Crystal  Symmetry  Theory  Result  measured
KLiZnTe2  I-4m2  DFT (r2SCAN)  density 4.24 g/cm³; energy above competing phases -11 meV/atom; cohesive energy 2.70 eV/atom  -
LuOI  R-3m  r2SCAN+rVV10  density 7.92 g/cm³; energy above competing phases 67 meV/atom; cohesive energy 5.85 eV/atom  -
zirconium silicide (Zr<sub>3</sub>Si<sub>2</sub>)  #127  DFT (r2SCAN)  density 5.85 g/cm³; energy above competing phases -27 meV/atom; cohesive energy 6.21 eV/atom; states at Fermi level 0.76 per eV per atom  density = 5.9 g/cm³ (tetragonal, theoretical density)
intermetallic La<sub>3</sub>Zn  #221  DFT (r2SCAN)  density 6.60 g/cm³; cohesive energy 3.39 eV/atom; states at Fermi level 1.106 per eV per atom  -